Computed values

[GFN1-xTB (tight binding)] trigonal W2S3Se (#156), biaxial ε∥ = -0.5%, (0001) plane: E(ε) − E(0) = 0.631 meV per atom, half-trace of the in-plane stress tensor (compression negative) = -1.164 GPa